Simulation summary

| Formula | Space group | System | Method | Remark | Result |
|---|---|---|---|---|---|
| tetragonal Mn3SbN | P-4m2 | - | r2SCAN meta-GGA | - | net magnetic moment μ 0.00 μB per atom |
| Cu11Zn3GeS15 | Cm | - | r2SCAN meta-GGA | - | B0 86 GPa |
| tetragonal Nb6AuIn | P4/mmm | - | r2SCAN meta-GGA | - | net magnetic moment μ 0.00 μB per atom |
| hexagonal Nb5MoB12(10-16) surface | P6/mmm | - | r2SCAN meta-GGA | - | surface energy per unit area 1.69 J m⁻² |
| rhombohedral GaAlO3 | R3c | temperature: 300 | r2SCAN meta-GGA | - | c-axis phonon thermal conductivity κph at room temperature (Boltzmann transport equation, r²SCAN meta-GGA) 19.10 W/m-K |
| Cs2HgSnSe2S2 | C2/c | - | r2SCAN meta-GGA | - | cell volume per atom 34.6 Å3/atom |
| monoclinic ZnIn2SiN4 | Pc | - | r2SCAN, without spin-orbit coupling, over all directions | - | electron effective mass m* 0.19 m₀ |
| trigonal SrAl2C2 | P-3m1 | carriers: electrons | full matrix elements in PBEsol, on HSE06's bands | - | μn computed using full matrix elements 190 cm²/Vs |
| rhombohedral Li5SrMgBi2Sb | R3m | - | perturbation theory (r2SCAN) | - | ε∞ used in AMSET 10.2 |
| LiAgSe | R-3m | - | r2SCAN with spin-orbit coupling | - | E_inv (r2SCAN, negative for inverted bands) -0.07 eV |
| SiBCP | R3m | temperature: 300 | r2SCAN meta-GGA | - | max. principal κL (300 K, BTE, r2SCAN) 374.37 W/m-K; direction-averaged phonon thermal conductivity of the isotopically pure crystal at room temperature from the Boltzmann transport equation with r2SCAN 386.81 W/m-K; proportion of heat-carrying phonon scattering due to four-phonon interactions in an r2SCAN BTE calculation at room temperature 1.9 %; thermal-conductivity-weighted median phonon mean free path at room temperature from r2SCAN BTE calculations 323.7 nm; lattice thermal conductivity along the a axis at room temperature from the Boltzmann transport equation with r2SCAN 374.37 W/m-K; BTE-calculated b-direction phonon thermal conductivity κph at room temperature in r2SCAN 374.37 W/m-K |
| tetragonal HgAl2S4 | I-4 | bands: hse06, direction: fastest, kelvin: 300, field: 100, length: 50, screening: 0.0225 | ensemble Monte Carlo (on r2SCAN's valleys corrected by HSE06, with an input set by hand) | with an input chosen by hand | MC-simulated electron mobility μn along the applied field 620 cm²/Vs |
| cubic Zr4N3H | Pm-3m | - | r2SCAN meta-GGA | - | B0 231 GPa |
| Sc3TaB6 | Amm2 | - | r2SCAN meta-GGA | - | B0 199 GPa |
| orthorhombic TlCuZn2As2S6 | I222 | - | r2SCAN meta-GGA | - | net magnetic moment μ 0.00 μB per atom |
| BeSiN2 | P-4m2 | (113) surface | r2SCAN+rVV10 | - | surface energy per unit area 3.36 J m⁻² |